First-principles data

dicalcium iron hexahydride (space group Fm-3m), on the lattice of Ca2OsH6
functional: PBE
Voigt–Reuss–Hill shear modulus: 35.30 GPa
VRH-averaged elastic modulus E: 82.16 GPa
single-crystal elastic constant C11: 105.6 GPa
single-crystal elastic constant C12: 8.30 GPa
single-crystal elastic constant C44: 28.42 GPa

Mn3Ag2Cu (space group P3m1)
functional: PET-OMat-S (machine-learned potential)
Voigt–Reuss–Hill shear modulus: 36.13 GPa
VRH-averaged elastic modulus E: 94.81 GPa
single-crystal elastic constant C11: 129.2 GPa
single-crystal elastic constant C12: 52.90 GPa
single-crystal elastic constant C13: 58.02 GPa
single-crystal elastic constant C33: 167.7 GPa

ordered Mg0.625Cd0.375S (space group P-4)
functional: SevenNet-0 (machine-learned potential)
Voigt–Reuss–Hill shear modulus: 19.43 GPa
VRH-averaged elastic modulus E: 52.02 GPa
single-crystal elastic constant C11: 68.53 GPa
single-crystal elastic constant C12: 46.28 GPa
single-crystal elastic constant C13: 46.40 GPa
single-crystal elastic constant C33: 68.90 GPa

ordered Sn1.5Ge1.5N4 (space group R3)
functional: PET-OMat-S (machine-learned potential)
Voigt–Reuss–Hill shear modulus: 56.26 GPa
VRH-averaged elastic modulus E: 146.3 GPa
single-crystal elastic constant C11: 202.5 GPa
single-crystal elastic constant C12: 73.22 GPa
single-crystal elastic constant C13: 72.24 GPa
single-crystal elastic constant C33: 263.1 GPa

CdSnSb2 (space group I-42d)
functional: PBEsol
remark: doubtful
Voigt–Reuss–Hill shear modulus: 18.03 GPa
VRH-averaged elastic modulus E: 47.46 GPa
single-crystal elastic constant C11: 59.40 GPa
single-crystal elastic constant C12: 35.10 GPa
single-crystal elastic constant C13: 34.87 GPa
single-crystal elastic constant C33: 59.18 GPa

ordered Ta0.25Nb0.75C (space group Cmmm)
functional: PET-MAD-S 1.6 (machine-learned potential)
Voigt–Reuss–Hill shear modulus: 120.6 GPa
VRH-averaged elastic modulus E: 306.0 GPa

NiNaF3 (space group Pm-3m)
functional: MACE-MPA-0 (machine-learned potential)
Voigt–Reuss–Hill shear modulus: 40.19 GPa
VRH-averaged elastic modulus E: 104.5 GPa
single-crystal elastic constant C11: 159.7 GPa
single-crystal elastic constant C12: 50.40 GPa
single-crystal elastic constant C44: 32.65 GPa
ν (Hill average): 0.299

Fe3Zn (space group Pm-3m)
functional: PET-OMat-S (machine-learned potential)
Voigt–Reuss–Hill shear modulus: 48.38 GPa
VRH-averaged elastic modulus E: 129.1 GPa
single-crystal elastic constant C11: 148.0 GPa
single-crystal elastic constant C12: 120.5 GPa
single-crystal elastic constant C44: 104.3 GPa
ν (Hill average): 0.334